Formula, Symmetry, System, Theory, Remark, Result
gas-phase dissociative ionization e⁻ + P(NH2)(OtBu)2 → P(NH2)(OtBu)⁺ + OtBu + 2 e⁻, -, -, PBE0-D3(BJ)//ωB97X-D3(BJ), not checked against measurements, thermodynamic threshold (T = 0 K) 9.60 eV
N5Ta4, I4/m, interstitial Y (Y_i) diffusion, RPBE on r²SCAN geometries, not checked against measurements; a lower path may be missing, "E_m along [001] 4.64 eV; upper bound on the 3D migration barrier 4.80 eV; solution energy at the highest saddle point, relative to bulk Y 5.00 eV"
Mo3Si, Pm-3n, "vacancy-mediated migration of In, on Mo's site, paired with a vacancy of Mo", optB86b-vdW on r²SCAN geometries, the same calculation in r2SCAN missed its lab check; an upper bound, activation energy of diffusion at a fixed vacancy concentration 1.68 eV
amorphous As2Se3, -, "reaction Se-Se + HF → Se-F + H-Se of one molecule with one Se-Se bond, at one 2.37 Å bond picked as typical, with the attacked Se bonded to 1 Se and 1 As, and the leaving Se to 1 Se and 1 As at an angle of 90° to the bond", r²SCAN+rVV10, not checked against measurements; a learned potential made the glass, pre-reactive complex energy relative to the separated reactants (free molecule and empty glass) -0.32 eV
the reaction Si2H6* → SiH3SiH2* + H* on Ru(10-15) precovered with 5.9 Si per nm², -, 1.35 nm² cell, optB88-vdW//rev-vdW-DF2, the same calculation in rev-vdW-DF2 missed its lab check on clean surfaces' barriers, "E_a,app (from the gas-phase reactant) -3.08 eV"
AlN, -, "S replacing N paired with an Al-site vacancy, charge 0, spin 1, about Cs symmetry, nucleus: Al with 4 N at 1.87 to 1.89 Å, 1.88 Å from the atom with the most spin, mean of 2 alike", HSE06, the isotropic part lacks core polarization, ²⁷Al principal hyperfine constant A_ii (smallest in magnitude) -12.8 MHz; intermediate-magnitude principal component of A(²⁷Al) -14.6 MHz; principal ²⁷Al hyperfine coupling of largest magnitude -15.0 MHz
"rutile SnO2, clean (110) surface", -, "ordered monolayer of the sulfonic acid C18H38O3S (R-SO3H → RSO3* + H*, R = octadecyl, H* on a surface anion)", optB88-vdW on rev-vdW-DF2 geometries, "this kind of calculation missed its lab check; sensitive to the slab's thickness; at one density or more, not every molecule is bonded to the surface", "energetically most favorable coverage on a per-molecule basis (out of 2.33, 3.11 and 4.66) 2.33 molecules/nm²"
bare m-ZrO2(001) + 11.2 HBr(ads)/nm² in a rearranged geometry, -, 1.07 nm² cell, r²SCAN+rVV10, "a rebuilt layer, which a real surface needn't reach; from a provisional projection", "average O-Zr back-bond ICOHP before surface modification (bonds that stay intact, surface O that receives 1 added H) -5.95 eV; mean ICOHP of the intact O–Zr back bonds after modification, for surface O bonded to 1 added H -4.20 eV"